Calculated properties

tetragonal La2Cr2CSi2 (space group I4/mmm, tetragonal) was studied in vdW-DF2, where its density of states within about 0.4 eV of the Fermi level equals 0.877 states/eV per atom.
Within DFT (PBEsol), TaNb3N4O4 (space group C2) is found to have a static permittivity of 52.
an orthorhombic CdTe(001) slab (space group Pnma, orthorhombic) (15.3 Å thick layer) was studied in DFT (PBEsol), where its surface energy equals 0.2 J/m².
Within rev-vdW-DF2, Hf2Sn3S9Se (space group Cm) is found to have a mean electron mass of 0.51 electron masses.